{"compound": "bcc Co", "method": "WC", "net moment [μB per atom]": 1.74, "experiment": "saturation moment per atom 1.41 μB (bcc)"}
{"compound": "Y2GaSn2As", "space_group": "Amm2", "system": "(010)-oriented surface, 6.6 Å slab", "method": "DFT-PBE", "work function [eV]": 3.78}
{"compound": "zinc-blende GaP", "space_group": "F-43m", "system": "S substituting for P, 1 in 16", "method": "WC", "calculated widest gap near the Fermi level [eV]": 1.334, "calculated gap between filled and empty levels [eV]": 0.000, "experiment": "undoped GaP (zincblende, F-43m): band gap 2.2 eV (300 K)"}
{"compound": "HfZrC2", "space_group": "P4/mmm", "system": "(110)-oriented surface, 7.0 Å slab", "method": "DFT (LDA)", "remark": "doubtful: the k-mesh, or the interpolation on it, may be too coarse", "density of states within about 0.2 eV of the Fermi level [states/eV per atom]": 0.192}